Calculated properties

reaction Ru(C2H5)Cp(CO)2* + O* → Ru(cyclo[CCHCHCHCH])(C2H5)(CO)2* + OH* on Ru(0001) by r²SCAN+rVV10//rev-vdW-DF2 (remark: this method puts whole depositions too far uphill; a ligand is bound by another atom than usual) → ΔE of reaction with adsorbates at infinite separation -0.94 eV
MoOF₃* → MoF₃* + O* on Mo(110) by rev-vdW-DF2 (remark: this method puts whole depositions too far uphill) → ΔE of reaction with adsorbates at infinite separation -0.43 eV